formula; space group; case; theory; remark; result
(101)-oriented AgCu₅Pt₄ surface; P4/mmm, no. 123; 8.1 Å film; r²SCAN; -; surface formation energy 1.87 J/m2
H₆Li₄Ru; R-3c, no. 167; neutral ruthenium-on-lithium antisite (Ru_Li) (8-fold site), 44-atom cell, from the pure elements; PBEsol; -; E_f 3.80 eV
TiTaMo4; Cmmm; -; PBEsol; -; cell volume per atom 15.6 Å^3/atom
KCrO₂ (potassium chromite); P6₃/mmc, no. 194; (11-20)-oriented surface, 6.1 Å film; r2SCAN+rVV10; not the ground state; valence band maximum below the vacuum level 1.84 eV
Sc3Zr; -; (0001) film, about 8 Å thick, with Hf for the outermost Sc; r²SCAN; -; vacuum work function 4.30 eV
AlGe₂O₆Ta; -; substitutional bismuth impurity at the germanium site (Bi_Ge) in a sheet, 1 in 6; MACE-MPA-0 (machine-learned potential); -; substitutional energy 1.36 eV
Ga₅InSb₆; P-4m2, no. 115; substitutional cadmium impurity at the gallium site (Cd_Ga) (site 3 of 3), 1 in 10; MS0; doubtful: it includes the strain energy of another functional's geometry; substitutional energy 0.57 eV
CuRh₈; I4/mmm, no. 139; -; r²SCAN; -; density of electronic states g(E) within roughly 0.2 eV on either side of the Fermi level 1.634 states/eV per atom
delafossite silver gallium oxide; R-3m, no. 166; substitutional gold impurity at the silver site (Au_Ag), 1 in 7; r²SCAN; -; "length of lattice vector a 2.986 Å; lattice constant c 18.62 Å; doped-site bond distance d_avg, averaged over the 2 nearest neighbours 2.043 Å; ΔV_atom/V_atom 0.112 %"
IrTi₄Zr; C2/m, no. 12; substitutional molybdenum impurity at the titanium site (Mo_Ti) (13-fold site), 1 in 24; PET-MAD-S 1.6 (machine-learned potential); -; substitutional energy -0.05 eV
SSb₄Sc₅; I4/mmm, no. 139; -; LDA; -; computed E_gap 0.00 eV
(110)-oriented AsFeMn₂ surface; F-43m, no. 216; 4.0 Å film; LDA; -; magnetization M 2.16 Bohr magnetons per atom